Calculated properties

Al3 As9 Be3 Dy4 (space group #164) / DFT-r2SCAN / shear modulus of elasticity: 41 GPa / E-modulus: 102 GPa